Simulation summary

Crystal  Symmetry  System  Functional  Remark  Result
cubic MgO  Fm-3m, #225  zirconium on the magnesium site, spin magnetic moments of 0 and 1 μB in charge states +2 and +1, respectively  DD-r2SCAN  the carrier changes its orbital on the way; such barriers missed their lab check, and real ones can be far lower  activation barrier for capture of an electron at charge +2, Marcus model 0.32 eV
silicon interstitial close to the SiO2/Si3N4 interface  -  a-Si3N4, 2.3 Å from interface 1, bonding 2 N (charge +2) / 1 N + 3 Si (charge -2)  hybrid DFT (HSE06)  one site in one model; includes a wider rearrangement of the stack; the defect moves or rebonds away from this site; not converged with the cell's size; this method missed its lab check  (-1/-2) charge transition level above the VBM of amorphous Si3N4 3.04 eV; energy from the -1/-2 transition level up to the amorphous Si3N4 CBM 1.40 eV; (-1/-2) charge transition level above the VBM of amorphous SiO2 5.46 eV; energy from the -1/-2 transition level up to the amorphous SiO2 CBM 2.01 eV
Ga-site-doped GaAs (F-43m) with 3.4×10²⁰ Zr atoms per cm³ (1.56% of that sublattice)  -  periodic neutral impurities, r2SCAN lattice of the undoped host, spin-orbit coupling neglected  LAK on r2SCAN geometries  not checked against measurements  ε̄_d(min) − EV of the Zr d level in the conduction band, minority spin 2.07 eV; minority-spin Zr d resonant band minimum in the conduction band relative to the VBM 1.91 eV; upper band edge of the Zr d level (minority spin) in the CB above the VB edge 2.21 eV; electron filling of the minority-spin zirconium d level within the conduction band 0.0 %; localisation on Zr of the minority-spin Zr d level resonant in the conduction band 48 %
W diffusion along the coincidence interface of Ru(0001) with Si-terminated 3C-SiC(111)  -  4:3 surface unit cells, twist angle 30°, in-plane strain in SiC of 1.4% and 1.4%  RPBE  the same calculation in r2SCAN missed its lab check; an idealized interface  migration energy of the substitutional tungsten–ruthenium vacancy complex along [2-1-10] 2.21 eV; migration energy of the substitutional tungsten–ruthenium vacancy complex along [01-10] 2.21 eV
hydroxylated hexagonal La2O3(0001) surface with 10.0 OH/nm²  -  reaction O-H* + O-TiCl3* → (O)2TiCl2* + HCl (later ligand exchange; following O-H* + TiCl4 → O-TiCl3* + HCl; the grafted Ti is bonded to one O and two OH of the surface), surface supercell of 1.20 nm²  rev-vdW-DF2//r2SCAN+rVV10  not checked against measurements  energy of reaction to the separated products 1.28 eV
initially bare bixbyite-type In2O3(111) after O → 2 F exchange at 5.1 O sites per nm²  -  removal of one surface atom as InF3(g), cell area 1.78 nm²  rev-vdW-DF2//r2SCAN+rVV10  not checked against measurements; a rebuilt layer, which a real surface needn't reach; an upper bound  minimum removal energy over the sites sampled, any ligands coming from the surface 4.08 eV
amorphous ternary oxide containing indium and zinc in a mole ratio of 5 to 1  -  In atom (bonded to 5 O and 1 H; to 6 O without the defect; 2.14 Å from the defect) at an O vacancy holding one H (charge +1; as H on metal; the missing O was bonded to 3 In; nearest metals In at 1.9 Å, In at 2.0 Å, In at 2.1 Å, In at 3.6 Å and In at 3.7 Å)  HSE06 on r2SCAN geometries  such values missed their lab check, which had only other elements; a learned potential made the glass  C_Q(¹¹⁵In) 243 MHz
HfZrO4  Pc  La on Zr's site next to interstitial H, polar orthorhombic phase, Hf and Zr in alternate (001) planes, charge 0, C1 symmetry, local vibrational mode: the highest of 2, mainly a stretch of O-H  HSE06 at r2SCAN's lattice  -  ν_harm 3656 cm-1
NiF2 (110)  -  reaction Ni* + 2 F* + H(Me2amd)(g) → Ni vacancy + NiF(Me2amd)(g) + HF(g) (Me2amd = N,N'-dimethylacetamidinate) at a top Ni atom (originally bonded to 5 F), cell area 1.20 nm²  ωB97M-V//r2SCAN+rVV10  r2SCAN+rVV10 missed its lab check on which materials etch  overall reaction energy per removed atom 5.27 eV
gaseous AlHMe2  -  name: hydridodimethylaluminium (DMAH)  binary-encounter-Bethe (BEB) theory on Hartree-Fock orbitals with an ωB97M-V threshold  this method missed its lab check  maximum total electron-impact ionization cross section 9.65 Å²
clean Ag(111)  -  N atom (in H3N2; bonded to H and N, and to 2 Ag of the surface) of the adsorbed product of the step N2H4 → NHNH2* + H* (N2H4 dissociates at a bond to H), adsorbate coverage of 0.87 per nm²  r2SCAN on r2SCAN+rVV10 geometries  the product may have lower forms  N Bader charge (ground state) -0.78 e; Bader charge of N with the core hole (hole charge included) -0.84 e; Bader electron gain ΔN of the adsorbate in response to core ionization (overestimates the transferred charge) 0.55
Si(111) surface with each topmost Si atom bonded to one H atom  -  etch step (*Si)2SiI2 → the surface without it + SiI2(g) (SiI2 leaving; once the site has reacted with 1 HI), in-plane cell area of 1.15 nm²  HSE06-D3(BJ)//r2SCAN+rVV10  r2SCAN+rVV10 missed its lab check on desorption  ΔEr (final state: separated products) 3.37 eV